Simulation summary

amorphous phase of In-Ga-Zn-O with 3:1:1 cation stoichiometry, O atom (neighbours Zn at 2.18 Å (which has 5 O), In at 2.18 Å (5 O), In at 2.19 Å (6 O), In at 2.41 Å (5 O); 3.36 Å from the defect) at an O vacancy holding one H (charge -1; as H on metal; the missing O was bonded to 3 In and 1 Ga; nearest metals Ga at 1.4 Å, In at 2.0 Å, In at 2.5 Å, In at 3.6 Å and Ga at 3.9 Å); DFT-r2SCAN (remark: such values missed their lab check; a learned potential made the glass; metals trap two of the electrons, and in HSE06 such forms are almost never as stable as charge +1); ¹⁷O quadrupolar coupling constant C_Q -2.88 MHz; quadrupolar asymmetry parameter ηQ 0.21
amorphous In₂O₃, O atom (bonded to 4 In; 3.40 Å from the defect) at interstitial H (charge +1; as a hydroxyl; nearest metals In at 2.7 Å, In at 2.7 Å, In at 2.7 Å, In at 2.8 Å and In at 2.9 Å); DFT-r2SCAN (remark: such values missed their lab check; a learned potential made the glass); ¹⁷O quadrupolar coupling constant C_Q 2.01 MHz; quadrupolar asymmetry parameter ηQ 0.45
amorphous phase of In-Ga-Zn-O with 2:3:1 cation stoichiometry, O atom (bonded to 3 In and 1 Zn at 2.01 to 2.27 Å), defect-free, quenched sample 1; LAK on r2SCAN geometries (remark: such values missed their lab check; a learned potential made the glass); ¹⁷O quadrupolar coupling constant C_Q -1.65 MHz
amorphous InGaZnO4 of low density (5.24 g/cm³), O atom (bonded to 2 In and 1 Ga at 1.85 to 2.08 Å), defect-free, quenched sample 6; r2SCAN with semicore states (remark: such values missed their lab check; a learned potential made the glass); ¹⁷O quadrupolar coupling constant C_Q 4.49 MHz
amorphous phase of In-Ga-Zn-O with 3:1:2 cation stoichiometry, O atom (bonded to 4 In; 3.46 Å from the defect) at an O vacancy (charge +2; the missing O was bonded to 3 In; nearest metals In at 2.1 Å, In at 2.2 Å, In at 2.6 Å, In at 2.7 Å and Zn at 3.6 Å); LAK on r2SCAN geometries (remark: such values missed their lab check; a learned potential made the glass); ¹⁷O quadrupolar coupling constant C_Q 3.80 MHz
amorphous In-Ga-Zn oxide (In:Ga:Zn = 4:1:1), O atom (bonded to 3 In; 3.92 Å from the defect) at interstitial H (charge +1; as a hydroxyl; nearest metals Ga at 2.5 Å, In at 2.5 Å, In at 2.5 Å, Zn at 2.7 Å and In at 3.3 Å); HSE06 on r2SCAN geometries (remark: such values missed their lab check; a learned potential made the glass); ¹⁷O quadrupolar coupling constant C_Q 5.50 MHz
amorphous In-Ga-Zn oxide (In:Ga:Zn = 1:1:4), O atom (bonded to 4 Zn; 3.23 Å from the defect) at an O vacancy (charge 0; the missing O was bonded to 4 Zn; nearest metals Zn at 1.5 Å, Zn at 1.8 Å, Zn at 1.9 Å, Zn at 3.2 Å and Zn at 3.3 Å); HSE06 on r2SCAN geometries (remark: such values missed their lab check; a learned potential made the glass); ¹⁷O quadrupolar coupling constant C_Q -1.88 MHz
amorphous indium zinc oxide with an atomic In:Zn ratio of 2:1, O atom (bonded to 3 In and 1 Zn; 3.54 Å from the defect) at an O vacancy holding one H (charge -1; as H on metal; the missing O was bonded to 3 In and 1 Zn; nearest metals In at 1.8 Å, In at 2.0 Å, Zn at 2.1 Å, In at 3.2 Å and In at 3.4 Å); LAK on r2SCAN geometries (remark: such values missed their lab check; a learned potential made the glass; it may ionize in a larger cell; metals trap two of the electrons, and in HSE06 such forms are almost never as stable as charge +1; includes a lasting rearrangement of the glass); ¹⁷O quadrupolar coupling constant C_Q 3.46 MHz
amorphous In-Ga-Zn oxide (In:Ga:Zn = 2:1:1), O atom (bonded to 2 In, 1 Ga and 1 Zn; 2.98 Å from the defect) at an O vacancy (charge +2; the missing O was bonded to 3 In and 1 Zn; nearest metals Zn at 2.1 Å, In at 2.2 Å, In at 2.8 Å, In at 2.9 Å and Ga at 3.1 Å); DFT-r2SCAN (remark: such values missed their lab check; a learned potential made the glass; includes a lasting rearrangement of the glass); ¹⁷O quadrupolar coupling constant C_Q 2.04 MHz; quadrupolar asymmetry parameter ηQ 0.51
amorphous indium gallium oxide with an atomic In:Ga ratio of 1:1, O atom (bonded to 1 In and 2 Ga at 1.85 to 2.19 Å), defect-free, quenched sample 1; r2SCAN with semicore states (remark: such values missed their lab check; a learned potential made the glass); ¹⁷O quadrupolar coupling constant C_Q 5.98 MHz
amorphous Ga2O3, O atom (bonded to 3 Ga; 3.26 Å from the defect) at an O vacancy holding one H (charge +1; as H on metal; the missing O was bonded to 3 Ga; nearest metals Ga at 1.9 Å, Ga at 2.2 Å, Ga at 2.3 Å, Ga at 3.3 Å and Ga at 3.7 Å); HSE06 on r2SCAN geometries (remark: such values missed their lab check; a learned potential made the glass); ¹⁷O quadrupolar coupling constant C_Q 4.91 MHz
amorphous phase of In-Ga-Zn-O with 1:3:2 cation stoichiometry, O atom (bonded to 2 Ga and 1 Zn; 3.11 Å from the defect) at interstitial H (charge -1; as H on metal; nearest metals In at 1.8 Å, Zn at 2.0 Å, In at 2.8 Å, Ga at 2.9 Å and Zn at 3.2 Å); HSE06 on r2SCAN geometries (remark: such values missed their lab check; a learned potential made the glass; usually not the lowest form at this charge); ¹⁷O quadrupolar coupling constant C_Q 4.46 MHz
amorphous phase of In-Ga-Zn-O with 2:2:1 cation stoichiometry, O atom (bonded to 1 In, 2 Ga and 1 Zn at 1.87 to 2.43 Å), defect-free, quenched sample 6; HSE06 on r2SCAN geometries (remark: such values missed their lab check; a learned potential made the glass; the sign means little, as η is near 1); ¹⁷O quadrupolar coupling constant C_Q -3.46 MHz
amorphous phase of In-Ga-Zn-O with 10:1:1 cation stoichiometry, O atom (bonded to 4 In at 2.15 to 2.19 Å), defect-free, quenched sample 2; HSE06 on r2SCAN geometries (remark: such values missed their lab check; a learned potential made the glass); ¹⁷O quadrupolar coupling constant C_Q -1.69 MHz
amorphous phase of In-Ga-Zn-O with 1:1:2 cation stoichiometry, O atom (bonded to 1 In, 1 Ga and 2 Zn at 1.87 to 2.27 Å), defect-free, quenched sample 1; r2SCAN with semicore states (remark: such values missed their lab check; a learned potential made the glass); ¹⁷O quadrupolar coupling constant C_Q -2.43 MHz
amorphous phase of In-Ga-Zn-O with 4:2:3 cation stoichiometry, O atom (bonded to 2 In and 1 Zn; 2.94 Å from the defect) at interstitial H (charge -1; as a hydroxyl; nearest metals In at 2.4 Å, In at 2.5 Å, Ga at 2.9 Å, Ga at 2.9 Å and In at 3.1 Å); LAK on r2SCAN geometries (remark: such values missed their lab check; a learned potential made the glass; it may ionize in a larger cell; metals trap two of the electrons, and in HSE06 such forms are almost never as stable as charge +1; includes a lasting rearrangement of the glass); ¹⁷O quadrupolar coupling constant C_Q 4.69 MHz